| Crystal | System | Functional | Remark | Stable charge state at the a-InGaZnO₄ VBM [e] | Defect charge state with the Fermi level at the conduction band edge of amorphous InGaZnO₄ [e] |
|---|---|---|---|---|---|
| interstitial N near the interface of amorphous SiO2 on amorphous InGaZnO4 | 1.8 Å into the amorphous InGaZnO4 from interface 2, bonded to 1 Ga + 2 O at charge +3, bonded to 1 In + 1 O + 1 Si + 1 Zn at charge -1 | HISS | one site in one model; shallow levels aren't counted; a more oxidized form may be more stable | 3 | 0.00 |